DFT results

crystal & symmetry & functional & incompressibility [GPa] \\
\hline
Fe$_3$Ni$_4$H & I4/mmm, tetragonal & r2SCAN meta-GGA & 199 \\
V$_3$AsN & Cmcm, orthorhombic & DFT (PBEsol) & 216 \\
Cd$_3$SeS$_2$ & Fdd2, orthorhombic & r2SCAN+rVV10 & 60 \\
PdSiS$_3$ & C2/m, monoclinic & r2SCAN meta-GGA & 16 \\
Tb$_2$RhAl$_3$ & P6$_3$/mmc, hexagonal & r2SCAN meta-GGA & 102 \\
cotunnite-type barium bromide chloride & - & r2SCAN+rVV10 & 22 \\
diiron carbide (Fe$_2$C) & Pnnm, orthorhombic & r2SCAN meta-GGA & 236 \\
Ta$_7$Mo & Cmmm, orthorhombic & r2SCAN+rVV10 & 214 \\